Simulation summary

Calculations on CsK₂TlI₄ (P2/m, #10) with r2SCAN shifted to the HSE06 gap + spin-orbit coupling yield a photon energy hν at the 1 per micron onset of direct absorption of 3.84 eV, a theoretical absorption threshold measured from the band-gap energy of 0.04 eV, a photon energy hν at the 10 per micron onset of direct absorption of 4.02 eV, a direct-transition absorption coefficient α(589 nm) of 0.00 per μm and an ideal solar cell efficiency η (thickness L = 0.5 μm, direct absorption) of 0.2 %. Calculations on Sr2CaV2O8 (R-3m) with r2SCAN yield a shear modulus of elasticity of 34.9 GPa, a Young modulus of 93.3 GPa, a Poisson's ratio σ of 0.34, a mass density of 4.14 g/cm3, an incompressibility K of 90.6 GPa and a Ranganathan–Ostoja-Starzewski anisotropy index of 0.69. With r2SCAN, we obtain for Ni₅Pd₂Pt₅ (C2/m, #12) a nearest-neighbour bond length d(Ni–Pt) of 2.60 Å and a nearest-neighbour bond length d(Ni–Pd) of 2.62 Å. With r2SCAN, we obtain for Ba₂In₂Ge₂As (C2/m, #12) an imaginary dielectric function ε2 (interband only) at 3 eV of 13 and an imaginary dielectric function ε2 (interband only) at 5 eV of 6.5.